Computed values

| Crystal | Space group | Case | Method | Remark | Magnetic moment (q = -1) [Bohr magnetons] |
|---|---|---|---|---|---|
| HfO2 | Pca21, No. 29 | vacant hafnium site | HSE06 | the host may rearrange around v_Hf(-1); v_Hf can rearrange into a lower defect | 1 |